According to DFT-PBEsol, a (11-20) slab of Sc2SbTe (P6_3/mmc, No. 194) (8.2 Å thick) has a density of states N(E) averaged over approximately EF ± 0.2 eV of 0.683 states/eV per atom.
According to DFT-r2SCAN, a substitutional Al impurity at the Pt site in L12 CrPt3 (site fraction 1/24) (remark: doubtful) has a M_tot per cell of 24.02 μ_B.
At the DFT (LDA) level, the (100) surface of In3Al2AsSb4 (C2) (5.0 Å film) (remark: doubtful: it includes the strain energy of another functional's geometry) shows a specific surface energy of 0.85 J m-2.
At the DFT-HSE06 level, a substitutional Ag impurity at the Sn site in α-PbO2-type SnO2 (Pbcn, No. 60) (site fraction 1/8) shows a cell parameter a of 4.701 angstrom, a length of lattice vector b of 5.699 angstrom, a cell length c of 5.271 angstrom, an average bond length at the dopant site (6 nearest neighbors) of 2.068 angstrom and a relative change in volume per atom of -0.267 %.
At the DFT-r2SCAN level, the (11-20) surface of Cs2Rb2HgBi2 (R-3m) (9.5 Å film) shows a computed Eg of 0.55 eV.
At the rev-vdW-DF2 level, the (001) surface of RuPt2 (I4/mmm) (17.5 Å film) shows a work function φ of 5.74 eV.
According to DFT-PBEsol, a (11-20) slab of KCd2Zn2As3 (R-3m, No. 166) (6.3 Å thick) has an electron affinity χ of 3.88 eV.
According to DFT-PBEsol, a neutral As vacancy (site 2 of 4) in Ga2Al5BAs8 (Fmm2, No. 42) (32 atoms per supercell) (remark: doubtful) has a M_tot per cell of 1 μ_B.
According to DFT-r2SCAN, a neutral Rh antisite on the Ge site (5-fold site) in La2Rh4AlGe3 (P-4m2, No. 115) (30 atoms per supercell) has a density of states N(E) averaged over approximately EF ± 0.4 eV of 0.577 states/eV per atom.
According to DFT (LDA), Zr6Co4AgAu (I4/mmm) has a B0 of 160 GPa.
At the MS0 level, BaAu2SnS4 (I222, No. 23) shows a directionally averaged hole effective mass (harmonic mean) of 0.683 m_0.
According to DFT-r2SCAN, a neutral In vacancy in InAsO4 (I4_1/amd, No. 141) (36 atoms per supercell) has an average outward relaxation of the first-neighbor shell around the defect of 0.104 angstrom and a displacement d_max of the most displaced host atom of 1.235 angstrom.